First-principles data

Si8C7Ge in Pm by DFT-PBEsol → electronic density of states near the Fermi level (within about 0.4 eV) 0.078 states/eV per atom
ZrS2 (zirconium disulphide) in Pca2_1 by DFT-PBEsol → cell volume per atom 19.4 Å³ per atom
MnCoNi2 in Pmmm by BLYP → magnetic moment per atom 1.53 μ_B/atom
Mo3O in P-31c, at p = 1.5 GPa by DFT-PBEsol → electronic density of states near the Fermi level (within about 0.4 eV) 0.797 states/eV per atom